First-principles data

formula	space group	system	functional	remark	result
interstitial oxygen in amorphous indium gallium zinc oxide (In:Ga:Zn = 1:3:6)	-	net charge -1, O-Zn bond distances: 1.96/2.03/2.05 Å	r²SCAN	a learned potential made the glass; a lower form of another sort isn't counted; the holes would rather be in the valence band	QTAIM charge of that O atom -0.97 e
TiO2 anatase	-	(001) film at +3% biaxial strain, space group P41212, the ideal anatase cell's axes a ≤ b	PBEsol on r²SCAN+rVV10 geometries	this method missed its lab check	ion-clamped dielectric constant in the a direction 6.71; bb component of the electronic dielectric tensor 6.71; optical dielectric constant along the c axis 6.43
CH3C(CH2)CH3/Al3Ti(110) (Al-terminated)	-	-	optB88-vdW//rev-vdW-DF2	the same calculation in rev-vdW-DF2 missed its lab check on binding energies	harmonic-oscillator adsorption free energy at 10 Pa, 200 °C 0.58 eV; harmonic-oscillator adsorption free energy at 10 Pa, 300 °C 0.81 eV; harmonic-oscillator adsorption free energy at 10 Pa, 400 °C 1.04 eV
hydroxylated wurtzite ZnO(0001) with 5.6 bridging OH/nm²	-	reaction O-H* + MoO2Cl2 → O-MoO2Cl* + HCl (first ligand exchange), 1.08 nm² slab cell	RPBE//r²SCAN+rVV10	r2SCAN+rVV10 missed its lab check on barriers; a higher saddle may lie on the way; a more strongly bound state lies off this path; other bonds change too; the polar slab has an unscreened field	Ea (relative to the adsorbed state) 1.13 eV; maximum uphill energy along the full pathway through desorption, from any state to any later one 1.13 eV
Ti2C	Fd-3m	r2SCAN structure	PBEsol	-	ρλ at constant λ 22.7 ×10⁻¹⁶ Ω m²
dissociative electron attachment to gas-phase TiF2(OH) yielding TiF(OH)⁻ + F	-	-	ωB97M-V//ωB97X-D3(BJ)	not checked against measurements	reaction threshold energy from thermochemistry at 0 K 5.56 eV
amorphous InGaZnO4	-	In atom (bonded to 6 O; 3.17 Å from the defect) at interstitial H (charge -1; as H on metal; nearest metals Zn at 1.8 Å, In at 1.8 Å, In at 2.6 Å, In at 3.2 Å and Ga at 3.3 Å)	r²SCAN	such values missed their lab check, which had only other elements; a learned potential made the glass; usually not the lowest form at this charge; includes a lasting rearrangement of the glass	C_Q (e²qQ/h) of ¹¹⁵In 152 MHz; asymmetry parameter η of the electric field gradient tensor 0.62
pristine (-111) facet of monoclinic-phase HfO2	-	ordered monolayer of the carboxylic acid C11H5F17O2 (R-COOH → RCOO* + H*, R = 1H,1H,2H,2H-perfluorodecyl, H* on a surface anion), areal density 2.29 nm⁻², 1-molecule supercell	rev-vdW-DF2	-	no. of gauche bonds in tails 1 per cell; average number of bonds to the surface 2 per molecule; average O–Hf bond length (molecule–surface) 2.20 angstrom
C-on-B substitutional defect paired with a neighbouring H adatom in unsupported monolayer h-BN	-	-	HSE06	one charge is never the lowest in HSE06 (negative U); the conduction band edge is a weakly bound state; such values missed their lab check	Ec − ε(+1/0) 6.25 eV
α-quartz SiO2(0001) with 9.7 F per nm²	-	-	HSE06 ΔSCF on r²SCAN+rVV10 geometries	its lab check passed, but had no case like this	Si 2p3/2 binding energy (interior line, about 5 Å deep, referenced to the vacuum level, calibrated to one measured line) 109.76 eV; O 1s binding energy (interior line, about 5 Å deep, referenced to the vacuum level, calibrated to one measured line) 539.00 eV
*TiI4 + *H → *TiI3 + *HI on the mixed N/Ti-terminated TiN(100) surface	-	-	r²SCAN+rVV10//rev-vdW-DF2	the same calculation in rev-vdW-DF2 missed its lab check; an adsorbed state has a lower form, perhaps behind a barrier; a lower path, on which other bonds change too, may exist; DFT didn't follow the whole path	activation energy Ea (reference: reactants adsorbed separately) 0.43 eV
reaction PCl3(g) → PCl2(g) + Cl(g)	-	-	ωB97M-V//ωB97X-D3(BJ)	not checked against measurements	bond strength (BDE, 0 K) 3.32 eV
amorphous In-Zn oxide (In:Zn = 5:1)	-	O atom (bonded to 3 In and 1 Zn; 3.37 Å from the defect) at an O vacancy (charge +2; the missing O was bonded to 4 In; nearest metals In at 2.1 Å, In at 2.2 Å, In at 2.4 Å, In at 2.8 Å and In at 3.6 Å)	LAK on r²SCAN geometries	such values missed their lab check; a learned potential made the glass	¹⁷O C_Q -2.12 MHz
the gas-phase dissociative electron attachment e⁻ + InHI2 → InHI⁻ + I	-	-	ωB97M-V//ωB97X-D3(BJ)	not checked against measurements	reaction threshold energy from thermochemistry at 0 K 0.42 eV
SiH2(NMe2)2 adsorbed on bare W(110)	-	coverage 0.88 × 10¹⁴ cm⁻², molecular state	r²SCAN+rVV10	-	closest bonding distance of adsorbate Si to surface W 2.49 angstrom; closest bonding distance of adsorbate N to surface W 2.52 angstrom; closest bonding distance of adsorbate H to surface W 1.82 angstrom; largest Δd(Si-H) on adsorption 0.188 angstrom; largest Δd(Si-N) on adsorption 0.097 angstrom; largest Δd(C-N) on adsorption 0.028 angstrom
4H-SiC	P63mc	interstitial N, 4H polytype, charge 0, Cs symmetry, local vibrational mode: the 2nd highest of 4, mostly of atoms other than the defect's N	PBEsol at r²SCAN's lattice	-	harmonic frequency 1022 cm⁻¹
threefold-coordinated Si atom with one dangling bond and three O neighbours, near the interface between SiO2 and Si0.75Ge0.25(001) strained to the Si lattice	-	3.6 Å into the amorphous SiO2 from interface 2, total charge 0, reaction: Si-H + HF → Si-F + H2	RPBE + transition-state theory with a kT/h prefactor	one path at one site in one model; not checked against measurements	log10 of the forward rate constant (s⁻¹) from the ZPE-corrected barrier at 125 °C -4.9; log10 of the forward rate constant (s⁻¹) from the ZPE-corrected barrier at 400 °C 2.6
Pd2Si	P-62m	-	TASK	not checked against measurements	Fermi surface area (both spin channels included) 16.5 Å⁻²; ⟨vF⟩ 8.34 ×10⁵ m/s; g(EF), electronic density of states per atom at the Fermi level 0.179 states/(eV atom)
dissociation of adsorbed CH3CH2OH into adsorbed CH3CHOH and H on CH2CHCHCH2-precovered Mo(110) (1.8 CH2CHCHCH2 per nm²)	-	simulation cell of 1.12 nm² in the surface plane	optB88-vdW//rev-vdW-DF2	the same calculation in rev-vdW-DF2 missed its lab check on clean surfaces' barriers	forward activation barrier from the adsorbed reactant 0.76 eV; Ea of the reverse step, with the products adsorbed apart as the reference 1.11 eV; transition-state destabilization relative to the clean surface, both energies referenced to the gas (positive = less stable) 0.08 eV
isolated H⁰–Sc⁰ atom pair	-	lowest state found, head-on (180° c.m. scattering), c.m. energies	scalar-relativistic LDA	not checked against measurements	minimum interatomic separation R_min in a collision at 1000 eV 0.1378 angstrom; minimum interatomic separation R_min in a collision at 3000 eV 0.0658 angstrom
GaNiZr	P-62m	-	r²SCAN	the lattice has imaginary phonons at 295 K in one or more functionals	lattice parameter a 6.8455 angstrom; c lattice constant 3.4473 angstrom
[Ni(C3H2O4)2(H2O)2]²⁻(aq)	-	octahedral, triplet, ligand bound by 4 carboxyl O; ligand, in any protonation state: malonate	B3LYP-D4/C-PCM with no outer waters	-	bond length r(O-H) at the H bearing the most positive charge 0.971 angstrom; zero-point energy (ZPE) 413.1 kJ mol⁻¹; Ni coordination number 6
gas-phase reaction SiCl3(CH2CH2CH3) + cyclo[NHSiH2NHSiH2] → SiCl2(CH2CH2CH3)(NHSiH2NHSiH2Cl)	-	second reactant: a molecular model of a silazane ring of two Si; surface modeled: silicon nitride	PBE0-D3(BJ)//ωB97X-D3(BJ)	not checked against measurements; a structure keeps a stray imaginary mode	reaction enthalpy ΔHr (298 K) -124.5 kJ mol⁻¹
tetragonal SnO	-	Au interstitial (Au_{i})	r²SCAN+rVV10	-	gold Bader net charge at a total defect charge of +1 -0.71 e
Pca2₁ Hf0.5Zr0.5O2 with 6.25% Si on the cation sites	-	(111) film, 0% biaxial strain, one Hf15Zr15Si2O64 SQS, lowest-barrier unconstrained switching path found, 32 f.u.	HSE06 on r²SCAN+rVV10 geometries	not checked against measurements; may be too low	ferroelectric switching barrier 7.0 meV per formula unit
gas-phase DEA pathway of CF3OCHF2 with CHF2O⁻ as the ionic fragment and CF3 as the neutral fragment	-	parent molecule: difluoromethyl trifluoromethyl ether	B2GP-PLYP-D3(BJ)//ωB97X-D3(BJ)	not checked against measurements	reaction threshold energy from thermochemistry at 0 K 0.61 eV
RhSi	Pnma	0.2 at.% excess Rh	PBEsol + transition-state theory with r²SCAN vibrations	the same calculation in r2SCAN missed its lab check on diffusion in compounds; a lower path may exist	activation energy for net-transport (not tracer) diffusion of Rh along the b axis at 300 °C 1.10 eV; log10 D_Rh (cm²/s) at 100 °C, ∥ b, net transport, not tracer -22.0; log10 D_Rh (cm²/s) at 300 °C, ∥ b, net transport, not tracer -16.8; log10 D_Rh (cm²/s) at 400 °C, ∥ b, net transport, not tracer -15.4
amorphous mixed oxide of indium, gallium and zinc in the atomic proportions 2:1:1	-	O atom (bonded to 2 In and 1 Ga; 3.45 Å from the defect) at an O vacancy (charge 0; the missing O was bonded to 4 In; nearest metals In at 1.7 Å, In at 1.9 Å, In at 2.4 Å, In at 2.7 Å and In at 3.6 Å)	LAK on r²SCAN geometries	such values missed their lab check; a learned potential made the glass	¹⁷O C_Q 4.38 MHz
OH adsorbed on bare Ti(0001)	-	coverage 0.84 per nm², reacted: split into O (on Ti) and H (on Ti), 1 O-H bond opened	rev-vdW-DF2	the same calculation in r2SCAN+rVV10 missed its lab check; the program warned about an electronic state; other products may be lower	reactive adsorption energy from the gas (negative if exothermic) -7.31 eV
clean (111) facet of Cu	-	RuO4 adsorbed on a full inhibitor layer of aniline (bound by aniline → C6H6N* + ½ H2; 5.4 per nm²), less one molecule per cell,, lateral cell area: 1.48 nm²	optB88-vdW//r²SCAN+rVV10	not checked against measurements; it binds more strongly between the inhibitors; the adsorbed precursor is ionized, so this holds only at about one per cell	adsorption energy for molecular (undissociated) adsorption, negative if favorable -0.70 eV
aqueous [Al(C6H4O2)2(H2O)2]⁻	-	octahedral, singlet, ligand bound by 4 phenolic O; ligand, in any protonation state: catecholate	ωB97M-V/SMD//B3LYP-D4 with 12 explicit outer waters	-	sum of IAO charges on the outer-shell water molecules -0.16 e
gaseous IrF2⁺	-	quintet, cation of: iridium difluoride	ωB97X-D3(BJ)	-	Hirshfeld charge on Ir 1.15 e; partial charge per F atom (Hirshfeld) -0.08 e; Hirshfeld spin population on the Ir atom 3.30; Hirshfeld spin on each F 0.35